We ran HSE12s on K2MgH4 in I4/mmm and found that its theoretical smallest direct gap is 4.926 eV. When a (11-20) slab of RaO (around 12 Å in thickness) is calculated with HSE06, the theoretical smallest direct gap is 1.887 eV. We ran HSE06 on a (110)-oriented surface of K2LiGaAs2 in #64 (film 4.8 angstroms in thickness) and found that its theoretical smallest direct gap is 1.634 eV. When a (010)-oriented surface of Si in #11 (d_slab = 7.7 Å, hydrogen termination) is calculated with r²SCAN+rVV10, the theoretical smallest direct gap is 2.325 eV. Experimentally, bulk Si (Fd-3m) has a smallest direct gap of 3.5 eV (approximate value). We ran LDA on a (110) slab of Cs2RbScF6 (roughly 13 angstroms thick, using the ordered phase's crystallographic axes, outermost fluorine atoms replaced by chlorine) and found that its theoretical smallest direct gap is 3.265 eV. We ran AM05 on a (010)-oriented surface of Y4AlCl5 in #12 (film 3.7 angstroms in thickness) and found that its theoretical smallest direct gap is 0.191 eV. When the (110) surface of BaGeP2 in I-42d (10.2 Å film) is calculated with PBEsol, the theoretical smallest direct gap is 1.334 eV. When RbHgBiBr6 in #149 is calculated with mBEEF, the theoretical smallest direct gap is 2.879 eV. When HfTi2SiO8 in #35 is calculated with HISS+SOC, the theoretical smallest direct gap is 4.193 eV and the hole mass (harmonic mean over directions) is 1.987 m_e. We ran LDA on a (100)-oriented surface of PbHg4Se5 in #44 (film 8.8 angstroms in thickness) and found that its theoretical smallest direct gap is 1.106 eV. We ran HISS+SOC on CaMg5Se6 in #12 and found that its theoretical smallest direct gap is 3.826 eV and its hole mass (harmonic mean over directions) is 0.381 m_e. We ran PBEsol on a (100)-oriented surface of ordered CdSe0.5Te0.5 in #129 (film 8.3 angstroms in thickness) and found that its theoretical smallest direct gap is 0.831 eV.